Simulation summary

1. SmRh2Ge2 (P4/nmm), (112) surface: DFT-r2SCAN (remark: on (112), nearest to Ge and Rh) energy of CO2's fragments side by side in r2SCAN -0.93 eV
2. NaRhSn (Pnma, #62), (1 0 1) slab: DFT-r2SCAN (remark: on (101), C next to Rh, O to Na, Rh and Sn) energy of CO2's fragments side by side in r2SCAN -1.50 eV
3. Li6Rh4Pt8Ge3Si3 (C2/m), (100) surface: DFT-r2SCAN (remark: on (100), C next to Pt, O to Li, Pt and Si) energy of CO2's fragments side by side in r2SCAN -0.74 eV
4. Mn3SnBi (Pnma, #62), (0 1 1) slab: DFT-r2SCAN (remark: on (011), next to Mn) energy of CO2's fragments side by side in r2SCAN -0.89 eV
5. ordered LiPd2Ge0.5Si0.5 (P4/mmm, #123), (1 1 2) slab: DFT-r2SCAN (remark: on (112), C next to Pd, O to Li, Pd and Si) energy of CO2's fragments side by side in r2SCAN -0.64 eV
6. antiperovskite Ni3GaN, (1 0 0) slab: DFT-r2SCAN (remark: on the NiGa side of (100), C next to Ni, O to Ga and Ni) energy of CO2's fragments side by side in r2SCAN -0.40 eV